DFT results

| formula | symmetry | case | functional | remark | result |
|---|---|---|---|---|---|
| Zr₃C₂ | R3̄m, no. 166 | neutral interstitial H, 35-site supercell | HLE17 | - | density of states within about 0.4 eV of the Fermi level 0.575 states/eV per atom |
| Al₂NP | P4̄m2, no. 115 | O-for-N substitution, 1 of 8 replaced | HSE06 | - | density of states within about 0.4 eV of the Fermi level 0.054 states/eV per atom |
| ScAuAl | P6̄2c, no. 190 | - | optB88-vdW | - | density of states within about 0.4 eV of the Fermi level 0.453 states/eV per atom |
| Zr₅Sb₃As | P6₃/mcm, no. 193 | - | PBEsol | - | density of states within about 0.4 eV of the Fermi level 0.550 states/eV per atom |
| Ta₂Nb₄CN₅ | C2/m, no. 12 | neutral Nb vacancy (next to 6 N), 36-site supercell | PBEsol | - | density of states within about 0.4 eV of the Fermi level 0.296 states/eV per atom |
| Hf₄SiN₃ | P6₃/mmc, no. 194 | neutral Si self-interstitial, 48-site supercell | HSE06 | - | density of states within about 0.4 eV of the Fermi level 0.306 states/eV per atom |
| Ga₂Al₂N₃P | R3m, no. 160 | neutral P-on-Ga antisite (next to 1 N), 32-site supercell | HSEsol | - | density of states within about 0.4 eV of the Fermi level 0.010 states/eV per atom |
| Hf₈FeCoZn₂ | I4/mmm, no. 139 | - | PBEsol | - | density of states within about 0.4 eV of the Fermi level 0.755 states/eV per atom; spin polarisation near the Fermi level -4.95 %; shear modulus (Hill average) 59.65 GPa; Young's modulus (Hill average) 155.3 GPa; highest zone-centre vibration of the computed cell 180.0 cm⁻¹; largest spin moment on one atom 0.735 μB |
| Au₂Ag | Cmcm, no. 63 | - | PBEsol | - | density of states within about 0.4 eV of the Fermi level 0.272 states/eV per atom |
| Ta₅NbN₃ | R3, no. 146 | - | HSE06 | - | density of states within about 0.4 eV of the Fermi level 0.342 states/eV per atom |
| ordered Ta₀.₂₅Nb₀.₇₅Mo | Pmmm, no. 47 | - | r²SCAN+rVV10 | - | density of states within about 0.4 eV of the Fermi level 0.682 states/eV per atom |
| Au₁₆Cu₁₅Mo | I4/mmm, no. 139 | - | r²SCAN+SOC | - | density of states within about 0.4 eV of the Fermi level 0.381 states/eV per atom |
| Mg₄La₂PdAu | Amm2, no. 38 | - | r²SCAN | - | density of states within about 0.4 eV of the Fermi level 0.574 states/eV per atom |
| Sr₂Zn₄AlGe₃ | P4̄m2, no. 115 | neutral Zn vacancy (site 3 of 3), 30-site supercell | r²SCAN+D3(BJ) | doubtful | density of states within about 0.4 eV of the Fermi level 0.249 states/eV per atom |
| Ag₈In₂Ga | C2/m, no. 12 | - | r²SCAN | - | density of states within about 0.4 eV of the Fermi level 0.269 states/eV per atom; energy of mixing from Ag8In3 and Ag8Ga3 in the C2/m structure 4.640 meV/atom |
| delta′-NbN | P63/mmc | Ti substituting for Nb, 1 in 18 | r²SCAN | - | density of states within about 0.4 eV of the Fermi level 0.233 states/eV per atom |